Simulation summary

splitting of CHCHCHCC* into CHCHCH* + C2* on the mixed nickel/silicon-terminated NiSi(111) surface; optB88-vdW//rev-vdW-DF2 (remark: the same calculation in rev-vdW-DF2 missed its lab check); transition-state energy relative to the adsorbed reactant: 1.54 eV
the reaction CHCCHCCH* → CHCCH* + CHC* on Mo(110); rev-vdW-DF2 (remark: this method missed its lab check; the barrier may be too low, as DFT didn't follow the whole path); transition-state energy relative to the adsorbed reactant: 1.06 eV
the reaction cyclo[C(CH3)CH2CH2CHCH]* → MeCpH* + H* on Rh(111), MeCpH: 1-methylcyclopentadiene; r²SCAN+rVV10//rev-vdW-DF2 (remark: the same calculation in rev-vdW-DF2 missed its lab check; the saddle is mainly another motion than the bond's breaking; the slab's lower magnetic state isn't used); transition-state energy relative to the adsorbed reactant: 0.42 eV
the reaction CH3NC(CH3)(O)NCH3* → CH3NC(CH3)O* + CH3N* on Ru(0001); optB88-vdW//rev-vdW-DF2 (remark: the same calculation in rev-vdW-DF2 missed its lab check); transition-state energy relative to the adsorbed reactant: 0.29 eV